Formula  Symmetry  System  Theory  Remark  Result
AlMeCl2 adsorbed on bare Si(100), with buckled dimers (p(2×2))  -  associative (non-dissociative) adsorption at 0.85 nm⁻²  rev-vdW-DF2//r²SCAN+rVV10  the same calculation in r2SCAN+rVV10 missed its lab check; counts from the monomer, though the vapour can be largely dimers; at best metastable, as a reacted form is lower in r2SCAN+rVV10  E_slab+ads − E_slab − E_ads,free -1.99 eV
gas-phase dissociative electron attachment e⁻ + RhCp(CO)2 → RhCp(CO)⁻ + CO  -  -  PBE0-D3(BJ)//ωB97X-D3(BJ)  not checked against measurements  thermochemical threshold E_th(0 K) 0.94 eV
bare (0001)-oriented Ru  -  band of the skeletal bend at N bonded to two C and two Ru (mixed with the antisymmetric Ru-N stretch of N bonded to two C and two Ru; one mode per cell) at the reacting site after the step Hf(NMe2)4 → Hf(NMe2)3* + NMe2*, cell area 1.0 nm²  r²SCAN+rVV10  such values missed their lab check in r2SCAN+rVV10; the product may have lower forms  harmonic vibrational frequency 409 1/cm; harmonic wavenumber after deuteration (H → D) 361 1/cm
P21/c HfO2 with 18.8% of the cations replaced by Sn  -  σ = 0, single SQS configuration, Hf26Sn6O64  r²SCAN+rVV10  -  ECN of Sn 6.3; mean bond length around Sn 2.097 angstrom; ECN of Hf 6.6; mean bond length around Hf 2.123 angstrom; ECN of O 3.4; mean bond length around O 2.121 angstrom
F-terminated amorphous Al2O3 (7.2 F nm⁻²)  -  tricarbonyl(trimethylenemethane)ruthenium adsorbed, lateral cell area 1.11 nm², under 10 Pa of gas  transition-state theory on HSE06-D3(BJ)//r²SCAN+rVV10  not checked against measurements; one patch of a glass that a learned potential made; the slab has a lower form  log10 of the equilibrium fractional coverage by the intact molecule at 250 °C, ignoring reactions -3.9
gaseous BF(NH2)  -  name: amidofluoroboron  ωB97X-D3(BJ)  -  E_ZPE 0.860 eV; lowest harmonic vibrational frequency 422 1/cm; largest harmonic wavenumber 3726 1/cm
MgCu2-type BaPd2  -  r²SCAN geometry  r²SCAN+SOC  -  ballistic conductance per unit area across the (001) plane 0.126 ×10¹⁵ S/m²; ballistic conductance per unit area across the (110) plane 0.128 ×10¹⁵ S/m²; ballistic conductance per unit area across the (111) plane 0.133 ×10¹⁵ S/m²
Y,Ta:HfO2, orthorhombic Pbcn, 12.5% Y + 12.5% Ta on cation sites  -  σ = 0, single SQS configuration, Hf24Y4Ta4O64  r²SCAN+rVV10  not checked against measurements  energy difference from the polar Pca2_1 phase, E − E(Pca2_1) 46.5 meV per formula unit
Ni3Sb  Pmmn  averaged over orientations, single crystal with fully diffuse surfaces, with the a axis shorter than b  r²SCAN + a Boltzmann size-effect model  not checked against measurements; its bulk resistivity comes from a calculation that missed its lab check  electrical resistivity at T = 295 K for a square cross-section interconnect line with 5 nm width 29.9 micro-ohm cm; electrical resistivity at T = 295 K for a square cross-section interconnect line with 10 nm width 20.6 micro-ohm cm; electrical resistivity at T = 295 K for a square cross-section interconnect line with 20 nm width 16.0 micro-ohm cm; electrical resistivity at T = 295 K for a square cross-section interconnect line with 50 nm width 13.4 micro-ohm cm
amorphous HfO2 surface bearing 6.7 OH groups per nm²  -  reaction O-H* + GeH4 → O-GeH3* + H2, 1.19 nm² supercell  ωB97M-V//r²SCAN+rVV10  not checked against measurements; one patch of a glass that a learned potential made  ΔE_rxn (separated reactants → adsorbed products) 0.11 eV; overall reaction energy, separated reactants to separated products 0.23 eV; ΔE_des (gaseous product) 0.12 eV
amorphous In-Zn-O with In:Zn = 1:5  -  O atom (neighbours Zn at 1.94 Å (which has 4 O), Zn at 2.00 Å (4 O), Zn at 2.01 Å (4 O), Zn at 2.04 Å (4 O); 2.44 Å from the defect) at interstitial H (charge 0; as H on metal; nearest metals Zn at 1.7 Å, Zn at 1.8 Å, Zn at 2.9 Å, Zn at 3.2 Å and Zn at 3.2 Å)  r2SCAN  a learned potential made the glass; this form is never the stable one in HSE06  ¹⁷O isotropic hyperfine coupling constant -51.0 MHz; smallest-magnitude principal value of the ¹⁷O hyperfine tensor -25.0 MHz; intermediate-magnitude ¹⁷O A-tensor principal component -25.0 MHz; oxygen-17 principal hyperfine parameter A of largest magnitude -104 MHz
the gas-phase ion-pair formation e⁻ + MoOCl(NEtMe) → MoOCl⁻ + NEtMe⁺ (rearranged) + e⁻  -  -  B2GP-PLYP-D3(BJ)//ωB97X-D3(BJ)  not checked against measurements; a ground state's spin is unsure  thermochemical threshold E_th(0 K) 7.24 eV
an adatom of Cl on free-standing monolayer 2H-MoSe2  -  -  rev-vdW-DF2  -  charge state with the lowest formation energy at midgap E_F -1 e
Cl-doped β-Ga2O3 (C2/m, 1.67% of O sites substituted, 9.5×10²⁰ cm⁻³)  -  periodic array of neutral dopants, site beside 3 Ga (1 of them tetrahedral), at the undoped r2SCAN lattice, no spin-orbit coupling  LAK on r²SCAN geometries  not checked against measurements  Fermi level relative to the conduction band minimum of the undoped host at the same electron concentration with a jellium background 1.026 eV
the gas-phase ligand exchange Rh(C2H4)2(acac) + Al(CH3)3 → Rh(C2H4)2(CH3) + Al(acac)(CH3)2  -  acac: acetylacetonate  ωB97M-V on a saddle from the learned potential OrbMol-v2  not checked against measurements; DFT didn't confirm this saddle; a far lower saddle may exist  E_el(TS) − E_el(separated reactants) for singlet step 1 of 2 -72.5 kJ/mol
gas-phase dissociation Zr(OMe)4(OH2)⁺ → Zr(OMe)3(OH2) + OCH3⁺ (rearranged)  -  -  ωB97M-V//ωB97X-D3(BJ)  not checked against measurements  D(0 K) 3.71 eV
aqueous [TiF2(OH)3(H2O)]⁻ ion  -  S = 0 state in a distorted octahedral environment  B3LYP-D4/C-PCM with no outer waters  -  largest harmonic wavenumber 3839 1/cm
16-cation-layer free-standing (11-20) slab of hexagonal wurtzite AlN (P63mc)  -  clean surface  r²SCAN+rVV10  the same calculation in HSE06 missed its lab check; the k-mesh can miss a band edge  mean bulk-based ionization potential (IP) of the top and bottom surfaces 6.22 eV
fluorinated β-phase Ga2O3(010) with 11.6 F per square nanometre  -  ligand transfer F* + AlCl3 → Cl* + AlFCl2, which hands Cl to a top Ga atom (originally bonded to 3 F and 2 O), 1.37 nm² surface cell  r²SCAN+rVV10  the surface is metastable, as it has a lower form  Bader charge of the reacting F atom in the activated complex -0.83 e; Bader charge of the reacting Al atom in the activated complex 2.52 e; Bader charge of the reacting Cl atom in the activated complex -0.64 e
first intermediate in the aqueous oxidation of the Ge-Si bond of Ge(SiH3)(OH)2-SiH3 (a cluster model of SiGe) by H2O2 with F⁻  -  3 further explicit waters, etchant at 1 mol/L, its parts already together, multistep oxidation; at this point: with the bond whole  B3LYP-D4/C-PCM  -  r(Ge–Si_leaving) 2.762 angstrom
reaction Ti(N(CH3)2)(Cp)* → Ti(N(CH3)2)* + (Cp)* on Si-terminated TiSi(210) (axes b < c < a)  -  -  rev-vdW-DF2  this method puts whole depositions too far uphill  energy of reaction with all species adsorbed separately 1.40 eV
gas-phase MoO2F2···AlH3 adduct formed prior to ligand exchange to MoH(O)2F and AlH2F  -  spin-zero state  ωB97X-D3(BJ)  -  S − S(separated reactants) at 298 K and 1 bar -145.7 J/(mol K); r_Mo–Al (extra reactant–reactant bond) 2.81 angstrom; Mayer bond order for the additional inter-reactant Mo-Al bond 0.26; r_O–Al (extra reactant–reactant bond) 1.82 angstrom; Mayer bond order for the additional inter-reactant O-Al bond 0.71; sum of Hirshfeld charges on the atoms of the first reactant -0.05 e
amorphous oxide with a metal composition of In:Ga:Zn = 2:2:1  -  O atom (bonded to 2 In and 1 Ga at 1.79 to 2.07 Å), quenched, defect-free, sample ID 1  r2SCAN  such values missed their lab check; a learned potential made the glass  C_Q (e²qQ/h) of ¹⁷O 5.44 MHz; asymmetry parameter η of the electric field gradient tensor 0.12
amorphous InGaZnO4 generated with a cooling rate of 270 K/ps  -  O atom (neighbours Ga at 1.79 Å (which has 3 O), Zn at 2.06 Å (4 O), In at 2.15 Å (6 O); 2.83 Å from the defect) at an O vacancy (charge +1; the missing O was bonded to 1 In, 1 Ga and 2 Zn; nearest metals Ga at 1.7 Å, In at 2.4 Å, Zn at 2.4 Å, Zn at 2.9 Å and Zn at 3.4 Å)  r2SCAN  a learned potential made the glass; the structure isn't a minimum in HSE06; this form is never the stable one in HSE06  integrated s spin density within the atom's PAW sphere 0.005 electrons; atomic p spin population (PAW sphere) 0.072 electrons